DFT results

Crystal & Symmetry & Case & Method & Remark & Isotropic hyperfine parameter a for ²⁷Al [MHz] & b(²⁷Al) = (A$_{∥}$ − A$_{iso}$)/2 [MHz] \\
\hline
alpha-Al2O3 & R-3c & interstitial Ni, charge +2, spin 1, about S6 symmetry, nucleus: Al with 6 O at 1.81 to 2.08 Å, 2.83 Å from the atom with the most spin, mean of 6 alike & PBEsol on HSE06 geometries & the isotropic part lacks core polarization & -1.11 & 0.71 \\
w-aluminum nitride & - & Al vacancy defect next to a substitutional Ge impurity at the Al site, charge 0, spin 1, about C1 symmetry, nucleus: Al with 4 N at 1.87 to 1.89 Å, 1.87 Å from the atom with the most spin, the higher in isotropic coupling's size of 2 such & DD-PBE0 on HSE06 geometries & the isotropic part lacks core polarization & -14.4 & 0.55 \\